crystal	functional	remark	harmonic-oscillator adsorption free energy at 10 Pa, 200 °C [eV]	harmonic-oscillator adsorption free energy at 10 Pa, 300 °C [eV]	harmonic-oscillator adsorption free energy at 10 Pa, 400 °C [eV]
IrCl(CO)₃ on the (111) surface of iridium	RPBE//rev-vdW-DF2	the same calculation in rev-vdW-DF2 missed its lab check on binding energies	-0.13	0.16	0.45
RhCp(CO)2 adsorbed on Rh(211)	rev-vdW-DF2	this method missed its lab check on binding energies; a bond is so stretched that an adsorbate may be little more than its pieces	-3.42	-3.12	-2.82
N₂ on Co/Si-terminated CoSi(100)	r²SCAN+rVV10//rev-vdW-DF2	the same calculation in rev-vdW-DF2 missed its lab check on binding energies; the slab's lower magnetic state isn't used	0.01	0.23	0.45
Al(N(CH₃)₂)Cl₂* on Al/Co-terminated CoAl(110)	RPBE//rev-vdW-DF2	the same calculation in rev-vdW-DF2 missed its lab check on binding energies; some starts fell apart, so it may be short-lived	0.48	0.77	1.05
CH₂NH adsorbed on the Si-terminated Mo₅Si₃(110) surface	r²SCAN+rVV10//rev-vdW-DF2	the same calculation in rev-vdW-DF2 missed its lab check on binding energies	-1.03	-0.75	-0.47
CH₃CH₂CH₃ adsorbed at the (011) face of PtSi with Si termination (axis convention b < a < c)	optB88-vdW//rev-vdW-DF2	the same calculation in rev-vdW-DF2 missed its lab check on binding energies	0.66	0.87	1.08
HCN/γ-TiAl(110) (Al-terminated)	r²SCAN+rVV10//rev-vdW-DF2	the same calculation in rev-vdW-DF2 missed its lab check on binding energies; the slab's lower magnetic state isn't used	-1.38	-1.12	-0.86
SiF₃I adsorbed on the Si-terminated TaSi₂(101̄2) surface	r²SCAN+rVV10//rev-vdW-DF2	the same calculation in rev-vdW-DF2 missed its lab check on binding energies	0.86	1.10	1.33